Computed values

LDA predicts that CaRuRhC2 [I-4m2, no. 119] has an average DOS within approximately ±0.2 eV of the Fermi level of 0.352 states/eV per atom.

r2SCAN predicts that Bi2SbTe [R-3m, no. 166] has an average DOS within approximately ±0.2 eV of the Fermi level of 0.626 states/eV per atom and an avg. Fermi velocity vF of 10.16 10⁵ m/s.

PBEsol gives a (0001) film of Sc4Pd2Ag (about 15 Å thick (on the ordered crystal's own axes), with Er for the outermost Sc) an average DOS within approximately ±0.2 eV of the Fermi level of 1.915 states/eV per atom, a near-EF spin polarization of -54.19 % and a highest spin magnetic moment among all atomic sites of 2.370 Bohr magnetons.

r2SCAN gives the (110) surface of HfZr3VN5 [I4mm, no. 107] (thickness t = 4.5 Å) (remark: not the ground state) an average DOS within approximately ±0.2 eV of the Fermi level of 0.402 states/eV per atom, a near-EF spin polarization of -8.30 % and a highest spin magnetic moment among all atomic sites of 1.789 Bohr magnetons.

PBEsol predicts that a (001) slab of Fe2Pt (thickness ~11 Å, Co replacing the outermost Fe atoms) has an average DOS within approximately ±0.2 eV of the Fermi level of 0.910 states/eV per atom, a near-EF spin polarization of -45.50 % and a highest spin magnetic moment among all atomic sites of 2.822 Bohr magnetons.

r2SCAN+SOC predicts that the (11-20) surface of Ti4InSnC2 [P-6m2, no. 187] (thickness t = 4.7 Å) has an average DOS within approximately ±0.2 eV of the Fermi level of 0.686 states/eV per atom.

LDA gives InSnSb [P63mc] an average DOS within approximately ±0.2 eV of the Fermi level of 0.413 states/eV per atom.

r2SCAN+SOC predicts that the (100) surface of CaZn2GaSi [I-4m2, no. 119] (thickness t = 8.0 Å) (remark: doubtful) has an average DOS within approximately ±0.2 eV of the Fermi level of 0.278 states/eV per atom.

r2SCAN gives the (10-10) surface of Y2GaTe [R-3m] (9.3 Å film) an average DOS within approximately ±0.2 eV of the Fermi level of 0.837 states/eV per atom.

vdW-DF2 gives Ti5Nb [Amm2] an average DOS within approximately ±0.2 eV of the Fermi level of 1.359 states/eV per atom.

mBEEF gives a free-standing 2D crystal of HfTa2TiSe8 [Cm, no. 8] (1L) an average DOS within approximately ±0.2 eV of the Fermi level of 0.439 states/eV per atom.

r2SCAN gives a (11-20) slab of TiSe (thickness ~8 Å, Te replacing the outermost Se atoms) an average DOS within approximately ±0.2 eV of the Fermi level of 0.796 states/eV per atom.

PBEsol predicts that the (11-20) surface of PdSe [R3m, no. 160] (thickness t = 10.6 Å) has an average DOS within approximately ±0.2 eV of the Fermi level of 0.473 states/eV per atom.

PBEsol gives TaMo2Si6 [C2/m, no. 12] an average DOS within approximately ±0.2 eV of the Fermi level of 0.297 states/eV per atom.

PBEsol gives the (110) surface of ZrRuFeSn [F-43m, no. 216] (thickness t = 8.9 Å) an average DOS within approximately ±0.2 eV of the Fermi level of 0.822 states/eV per atom, a near-EF spin polarization of -54.51 % and a highest spin magnetic moment among all atomic sites of 1.766 Bohr magnetons.

HSE12 gives the (101) surface of Sc2HfRu3 [P4/mmm] (9.1 Å film) an average DOS within approximately ±0.2 eV of the Fermi level of 0.344 states/eV per atom.

r2SCAN predicts that a (100) film of Rh2InSn (about 9 Å thick ({110} on the underlying cubic axes)) has an average DOS within approximately ±0.2 eV of the Fermi level of 0.533 states/eV per atom.

HSE12s gives Ti4FePd3 [P4/mmm] an average DOS within approximately ±0.2 eV of the Fermi level of 0.662 states/eV per atom.

r2SCAN+D3(BJ) gives Sc3CuZn3Si2 [P-62m, no. 189] an average DOS within approximately ±0.2 eV of the Fermi level of 0.250 states/eV per atom.

PBEsol predicts that the (100) surface of Sc5Co [C2/m, no. 12] (thickness t = 5.1 Å) has an average DOS within approximately ±0.2 eV of the Fermi level of 1.489 states/eV per atom.

r2SCAN gives the (110) surface of HfZrBi [I4mm, no. 107] (thickness t = 5.3 Å) (remark: doubtful) an average DOS within approximately ±0.2 eV of the Fermi level of 1.007 states/eV per atom.

LDA predicts that the (110) surface of SnTe3 [P4/mmm, no. 123] (thickness t = 12.6 Å) (remark: doubtful) has an average DOS within approximately ±0.2 eV of the Fermi level of 0.403 states/eV per atom.

LDA gives Nb2Cu [I4/mcm, no. 140] an average DOS within approximately ±0.2 eV of the Fermi level of 0.909 states/eV per atom.

optPBE-vdW predicts that a (0001) slab of Ni2AgIn2 (≈10-Å-thick layer with the outermost In substituted by Pd, indices in the ordered crystal's lattice basis) has an average DOS within approximately ±0.2 eV of the Fermi level of 0.599 states/eV per atom.